First-principles data

Ba2InGaO5 (barium indium gallium oxide) (Cm, monoclinic), (001) in-plane biaxial strain of +0.5% | HSE06 | computed band gap E_g: 3.5 eV
ZrTl6 (Fm-3m), on the lattice of ZrIn6 | WC | computed band gap E_g: 0.0 eV